Computed values

Crystal & Symmetry & Case & Method & Result \\
\hline
BaPdO$_{3}$ & P6$_{3}$/mmc & - & r2SCAN+rVV10 & density ρ 6.98 g/cm³; energy above the convex hull of competing phases 73 meV/atom; atomisation energy per atom 4.69 eV atom⁻¹ \\
LuScSb2 & R-3m & - & r2SCAN meta-GGA & modulus of rigidity 42 GPa; E-modulus 106 GPa \\
LiTaO$_{2}$ & R3m & start: r²SCAN, carriers: holes & G₀W₀@r2SCAN, with spin-orbit coupling where it matters, at 300 K & valence-band density of states mass from G₀W₀ 0.63 m₀ \\
Sc2TiCN2 & I4/mmm & - & r2SCAN meta-GGA & density ρ 4.49 g/cm³; energy above the convex hull of competing phases 74 meV/atom; atomisation energy per atom 6.69 eV atom⁻¹; density of states at the Fermi energy 0.05 per eV per atom \\